DFT results

Within HSE06+rVV10 on r²SCAN+rVV10 geometries, Sr adatom on porous free-standing graphene lacking one six-atom ring, the 6 dangling-bond edge atoms each capped by one F (remark: the same calculation in r2SCAN+rVV10 missed its lab check) is found to have a transition-state energy for penetration relative to the free atom of -0.84 eV and a saddle-point energy for permeation through the sheet, relative to an adatom on the pristine sheet of 0.18 eV.
Within HSE06+rVV10 on r²SCAN+rVV10 geometries, one Nb atom on free-standing monolayer h-BN with a 21.8° tilt boundary of pentagons and heptagons, with N-N bonds (remark: the same calculation in r2SCAN+rVV10 missed its lab check; the highest hop lies on one face, not in the crossing) is found to have a transition-state energy for penetration relative to the free atom of 0.09 eV and a saddle-point energy for permeation through the sheet, relative to an adatom on the pristine sheet of 1.01 eV.
one F atom on free-standing graphene with a Stone-Wales defect was studied in RPBE-D3(0) on r²SCAN+rVV10 geometries (remark: r2SCAN+rVV10 missed the one such barrier measured; bonds of the sheet break open; partly strain, at r2SCAN+rVV10's lattice constant), where its transition-state energy for permeation relative to the free atom equals 3.33 eV, its relative energy at the transition state for passing through the sheet (reference ½ F2) equals 4.31 eV and its saddle-point energy for passage through the sheet, relative to the pristine-sheet adatom equals 4.87 eV.
Within rev-vdW-DF2 on r²SCAN+rVV10 geometries, one N atom on free-standing monolayer h-BN with a four-atom hole (one N and its three neighbours) whose 6 rim atoms are replaced by O (remark: r2SCAN+rVV10 missed the one such barrier measured; changing places with one of the sheet's atoms may be far easier; partly strain, at r2SCAN+rVV10's lattice constant) is found to have a transition-state energy for permeation relative to the free atom of 0.43 eV, a relative energy at the transition state for passing through the sheet (reference ½ N2) of 5.55 eV and a saddle-point energy for passage through the sheet, relative to the pristine-sheet adatom of 0.95 eV.
Within RPBE on r²SCAN+rVV10 geometries, single Fe atom on freestanding monolayer 1H-WS2 with an O_S substitutional defect in the upper face (remark: the same calculation in r2SCAN+rVV10 missed its lab check; the path crosses beside the opening) is found to have a transition-state energy for penetration relative to the free atom of 1.60 eV and a saddle-point energy for permeation through the sheet, relative to an adatom on the pristine sheet of 2.82 eV.
one Se atom on free-standing monolayer h-BN with a vacancy cluster of one N and its three nearest neighbours was studied in r²SCAN+rVV10 (remark: not checked against measurements; roughly relaxed, and needn't be a minimum or a saddle), where its energy of the atom held in the neck of the largest channel, relative to the free atom equals -3.24 eV.
Within r²SCAN+rVV10, one S atom on free-standing monolayer h-BN with a tetravacancy centred on a missing N (the N and its three neighbours) whose 6 edge atoms are O (remark: not checked against measurements; roughly relaxed, and needn't be a minimum or a saddle) is found to have an energy of the atom held in the neck of the largest channel, relative to the free atom of 0.65 eV.